gaseous SnEt2Cl, name: chlorodiethyltin | binary-encounter-Bethe (BEB) theory on G0W0 levels//ωB97X-D3(BJ) (remark: not checked against measurements) | electron energy at the peak of the ionization cross section 66 eV
gaseous BClBr2, name: dibromochloroborane | binary-encounter-Bethe (BEB) theory on G0W0 levels//ωB97X-D3(BJ) (remark: not checked against measurements) | electron energy at the peak of the ionization cross section 64 eV
gaseous [AlMe2(OiPr)]2, name: isopropoxodimethylaluminium dimer | binary-encounter-Bethe (BEB) theory on G0W0 levels//ωB97X-D3(BJ) (remark: not checked against measurements) | electron energy at the peak of the ionization cross section 72 eV
gaseous SiCl3(iPr-amd), name: trichloro(N,N'-diisopropylacetamidinato)silane | binary-encounter-Bethe (BEB) theory on Hartree-Fock orbitals with an ωB97M-V threshold (remark: not checked against measurements) | electron energy at the peak of the ionization cross section 76 eV
gaseous CdI, name: cadmium monoiodide | binary-encounter-Bethe (BEB) theory on G0W0 levels//ωB97X-D3(BJ) (remark: not checked against measurements) | electron energy at the peak of the ionization cross section 56 eV
gaseous GeCl2(OMe), name: dichloro(methoxo)germanium | binary-encounter-Bethe (BEB) theory on G0W0 levels//ωB97X-D3(BJ) (remark: not checked against measurements) | electron energy at the peak of the ionization cross section 72 eV
gaseous MgH(NH2), name: amidohydridomagnesium | binary-encounter-Bethe (BEB) theory on G0W0 levels//ωB97X-D3(BJ) (remark: not checked against measurements) | electron energy at the peak of the ionization cross section 60 eV
gaseous BH3(thf), name: trihydrido(tetrahydrofuran)boron | binary-encounter-Bethe (BEB) theory on G0W0 levels//ωB97X-D3(BJ) (remark: not checked against measurements) | electron energy at the peak of the ionization cross section 75 eV
gaseous SnClI, name: chloroiodotin | binary-encounter-Bethe (BEB) theory on G0W0 levels//ωB97X-D3(BJ) (remark: not checked against measurements) | electron energy at the peak of the ionization cross section 54 eV
gaseous SnCl4(PMe3), name: tetrachloro(trimethylphosphine)tin | binary-encounter-Bethe (BEB) theory on G0W0 levels//ωB97X-D3(BJ) (remark: not checked against measurements) | electron energy at the peak of the ionization cross section 66 eV
gaseous InCl2(hfac), name: dichloro(hexafluoroacetylacetonato)indium | binary-encounter-Bethe (BEB) theory on Hartree-Fock orbitals with an ωB97M-V threshold (remark: not checked against measurements) | electron energy at the peak of the ionization cross section 101 eV
gaseous c-C5F8, name: octafluorocyclopentene | binary-encounter-Bethe (BEB) theory on G0W0 levels//ωB97X-D3(BJ) (remark: not checked against measurements) | electron energy at the peak of the ionization cross section 114 eV
gaseous PbCl, name: lead monochloride | binary-encounter-Bethe (BEB) theory on G0W0 levels//ωB97X-D3(BJ) (remark: not checked against measurements; too low, as an outer core shell is left out) | electron energy at the peak of the ionization cross section 52 eV
gaseous SiHClBr, name: bromochlorosilyl radical | binary-encounter-Bethe (BEB) theory on G0W0 levels//ωB97X-D3(BJ) (remark: not checked against measurements) | electron energy at the peak of the ionization cross section 62 eV
gaseous Zn(iPr), name: isopropylzinc | binary-encounter-Bethe (BEB) theory on G0W0 levels//ωB97X-D3(BJ) (remark: not checked against measurements) | electron energy at the peak of the ionization cross section 74 eV
gaseous GaMe(O2CH), name: (formato)(methyl)gallium | binary-encounter-Bethe (BEB) theory on G0W0 levels//ωB97X-D3(BJ) (remark: not checked against measurements) | electron energy at the peak of the ionization cross section 84 eV
gaseous Zn(CF3)2, name: bis(trifluoromethyl)zinc | binary-encounter-Bethe (BEB) theory on G0W0 levels//ωB97X-D3(BJ) (remark: not checked against measurements) | electron energy at the peak of the ionization cross section 120 eV
gaseous InH2(OMe), name: dihydrido(methoxo)indium | binary-encounter-Bethe (BEB) theory on G0W0 levels//ωB97X-D3(BJ) (remark: not checked against measurements) | electron energy at the peak of the ionization cross section 80 eV
gaseous SbH(tBu)2, name: bis(tert-butyl)hydridoantimony | binary-encounter-Bethe (BEB) theory on Hartree-Fock orbitals with an ωB97M-V threshold (remark: not checked against measurements) | electron energy at the peak of the ionization cross section 70 eV
gaseous As(NH2), name: amidoarsenic | binary-encounter-Bethe (BEB) theory on G0W0 levels//ωB97X-D3(BJ) (remark: not checked against measurements; a ground state's spin is unsure) | electron energy at the peak of the ionization cross section 62 eV
gaseous ZnEt2(NCMe), name: (acetonitrile)diethylzinc | binary-encounter-Bethe (BEB) theory on G0W0 levels//ωB97X-D3(BJ) (remark: not checked against measurements) | electron energy at the peak of the ionization cross section 77 eV
gaseous AsH(NH2), name: amidohydridoarsenic | binary-encounter-Bethe (BEB) theory on G0W0 levels//ωB97X-D3(BJ) (remark: not checked against measurements) | electron energy at the peak of the ionization cross section 63 eV
gaseous SnCl2(OH2), name: aquadichlorotin | binary-encounter-Bethe (BEB) theory on G0W0 levels//ωB97X-D3(BJ) (remark: not checked against measurements) | electron energy at the peak of the ionization cross section 66 eV
gaseous AlH2(NH2), name: amidodihydridoaluminium | binary-encounter-Bethe (BEB) theory on G0W0 levels//ωB97X-D3(BJ) (remark: not checked against measurements) | electron energy at the peak of the ionization cross section 64 eV